DFT results

Calculations on trigonal Rb₃KCd₂H₈ in P-3m1, trigonal with r2SCAN meta-GGA yield an E above hull of 22 meV/atom, an atomisation energy per atom of 1.92 eV/atom and a ρ of 3.03 g cm⁻³.
With r2SCAN meta-GGA, we obtain for beta-Sm(BH₄)₃ a minimum B–H interatomic distance of 1.22 Å and a minimum Sm–H interatomic distance of 2.36 Å.
Calculations on C36H20F4N10O8 in P-1 with r2SCAN+rVV10 yield a C 2p electron count per atom (filled states) of 2.5, a centroid of the occupied C 2p PDOS (E_VBM = 0) of -6.38 eV, a H 1s electron count per atom (filled states) of 0.6, a centroid of the occupied H 1s PDOS (E_VBM = 0) of -7.34 eV, an O 2p electron count per atom (filled states) of 4.3 and a centroid of the occupied O 2p PDOS (E_VBM = 0) of -5.13 eV.
With r2SCAN meta-GGA, we obtain for cubic LaScMgGa in F-43m, cubic an Im ε_inter at ħω = 0.5 eV of 7.7, an Im ε_inter at ħω = 0.75 eV of 34, an Im ε_inter at ħω = 1 eV of 39, an Im ε_inter at ħω = 1.25 eV of 27, an Im ε_inter at ħω = 1.5 eV of 25 and an Im ε_inter at ħω = 2 eV of 26.